| compound | symmetry | system | method | remark | result |
|---|---|---|---|---|---|
| monoclinic PdAgF4(0 0 1) surface | P21/c, No. 14 | film thickness 8.4 Å | WC | doubtful: a missing or small moment may come from starting with too little spin, or none | density of states within about 0.2 eV of the Fermi level 0.831 states/eV per atom |
| rhombohedral ordered AlAs0.5Sb0.5(0 1 0) surface | R-3m, No. 166 | film thickness 3.8 Å | BEEF-vdW | doubtful | density of states within about 0.2 eV of the Fermi level 0.178 states/eV per atom |
| tetragonal Pd3NiCu2(1 1 0) surface | P4/mmm, No. 123 | film thickness 4.1 Å | HSE06 hybrid DFT | - | density of states within about 0.2 eV of the Fermi level 0.287 states/eV per atom; spin polarisation near the Fermi level -31.28 %; largest spin moment on one atom 1.542 μB |
| tetragonal Ti2V2Mn(1 1 0) surface | I4/mmm, No. 139 | film thickness 6.4 Å | r²SCAN+rVV10 | doubtful | density of states within about 0.2 eV of the Fermi level 1.075 states/eV per atom; spin polarisation near the Fermi level -25.09 %; largest spin moment on one atom 3.289 μB |
| rhombohedral LaScSe2(11-20) surface | R-3m, No. 166 | film thickness 7.9 Å | r²SCAN+D3(BJ)+SOC | - | density of states within about 0.2 eV of the Fermi level 0.678 states/eV per atom |
| trigonal Mg4Rh2Ag3(10-10) surface | P-3m1, No. 164 | film thickness 11.5 Å | mBEEF | - | density of states within about 0.2 eV of the Fermi level 0.374 states/eV per atom |
| HfTaSi | - | (001) surface slab, ca. 7 Å thick, in the ordered crystal's own setting, outermost Hf sites occupied by Ti | WC | - | density of states within about 0.2 eV of the Fermi level 0.722 states/eV per atom |
| monoclinic Ti4TaRu(0 1 0) surface | C2/m, No. 12 | film thickness 4.5 Å | DFT (PBEsol) | - | density of states within about 0.2 eV of the Fermi level 1.581 states/eV per atom |